Simulation summary

When SiGe5P8 in Pm is calculated with optB86b-vdW (remark: doubtful: it includes the strain energy of another functional's geometry), the energy of mixing from Si3P4 and Ge3P4 in the P63/m structure is 5.303 meV/atom.